First-principles data

We ran LDA on Ni7Ge2Si2 (space group P3m1) (at 9 GPa) and found that its calculated energy band gap is 0.00 eV.

We ran HSE03 on Y5AsSe4 (space group Immm) and found that its calculated energy band gap is 0.00 eV.

When Ge3SeTe2 (space group P-3m1) is calculated with r2SCAN, the calculated energy band gap is 0.22 eV.

We ran PBEsol on AlNaSiS4 (space group I-4) and found that its calculated energy band gap is 3.87 eV.

We ran HSE06 on rock salt cadmium(II) sulfide (biaxially strained by -3% in the (110) plane) and found that its calculated energy band gap is 0.97 eV. Experiment gives unstrained CdS (hexagonal (greenockite)) a band gap of 2.42 eV (direct).

We ran HSE06 on SnZnSSe (space group P63mc) and found that its calculated energy band gap is 1.51 eV.

We ran PBEsol+DMFT on CoCr (space group Pnma) and found that its calculated energy band gap is 0.00 eV.

When ScCu3O6 (space group Cmmm) is calculated with PBEsol+DMFT, the calculated energy band gap is 0.00 eV.

When TiCl2 (space group Fmm2) is calculated with HSE06+D3, the calculated energy band gap is 1.30 eV.

We ran r²SCAN0 on chalcopyrite copper indium ditelluride (-1.5% strain applied along the [001] axis) and found that its calculated energy band gap is 1.85 eV. Experiment gives unstrained CuInTe2 (chalcopyrite, I-42d) a band gap of 0.95 eV (298 K).

We ran HSE12s on CuZrSi (space group P63/mmc) and found that its calculated energy band gap is 0.00 eV.

We ran DD-r²SCANH on C10H6Tl2F4N4 (space group C2/m) (at 1 GPa) and found that its calculated energy band gap is 3.98 eV.

We ran HSE06 on ordered Cs0.5Na0.5Br (space group P4/nmm) and found that its calculated energy band gap is 5.06 eV.

When rock salt vanadium(III) nitride (space group Fm-3m) (4 GPa) is calculated with HSE06, the calculated energy band gap is 0.00 eV. Experimentally, VN (NaCl type, Fm-3m) at ambient pressure has a band gap of 0 eV (a metal, no gap).

We ran r2SCAN on B7As3Sb4 (space group R3) (biaxially strained by -3.6% in the (0001) plane) and found that its calculated energy band gap is 0.77 eV.

We ran HSE06 on InAcOSe2 (space group P4/nmm) and found that its calculated energy band gap is 1.91 eV.

We ran SG4 on AlAg (space group Cmcm) and found that its calculated energy band gap is 0.00 eV.

We ran HSE06 on Cd3Hg2SSe4 (space group R3m) and found that its calculated energy band gap is 0.58 eV.

We ran PBEsol on ordered Hg0.4Cd0.6Te (space group R3m) (with the lattice vectors of Hg2Zn3Te5) and found that its calculated energy band gap is 0.20 eV.

We ran r²SCAN+D3(BJ) on α-perfluoromethane (space group C2/c) and found that its calculated energy band gap is 10.47 eV.

When GaAg2AsSe4 (space group I-4) is calculated with HSE06, the calculated energy band gap is 1.43 eV.

We ran PBEsol on Sn3Ge3Se5Te (space group P4mm) (-1.6% biaxial strain in the (001) plane) and found that its calculated energy band gap is 0.00 eV.

We ran PBEsol on Ba2LuWO6 (space group Fm-3m) and found that its calculated energy band gap is 0.00 eV.

We ran LDA on NiBaS3 (space group P63/mmc) (with the lattice vectors of BaPdS3) and found that its calculated energy band gap is 0.00 eV.